DFT results

HSE06 ΔSCF on r2SCAN+rVV10 geometries gives a surface Hf atom (bonded to 5 O and F, and to N of the adsorbate; 3.3 Å below the adsorbate-free surface's top heavy atom) beside intact adsorbed pyridine on amorphous HfO2 with 6.7 F per nm² (coverage 0.84 per nm²) (remark: its lab check passed, but had no case like this; one small patch, and a learned potential made the glass; the surface is metastable, as it has a lower form; less sure for a transition metal in a compound) an E$_B$(Hf 4f7/2) − E$_B$(substrate Hf 4f7/2) of 0.70 eV. PBEsol ΔSCF on r2SCAN+rVV10 geometries predicts that a Hf atom (in HfI3; bonded to 3 I, and to O of the surface) of reacted HfI4 (split into HfI3 (on O) and I (on Si)) on CH$_3$-terminated amorphous SiO$_2$ (4.1 Si-CH$_3$ nm⁻²) (surface coverage 0.69 nm⁻²) (remark: not checked against measurements; one small patch, and a learned potential made the glass; other products may be lower; less sure for a transition metal in a compound) has a ΔBE(Hf 4f7/2) vs. gas-phase HfI$_4$ (reference Hf bonded to 4 I) of -1.20 eV.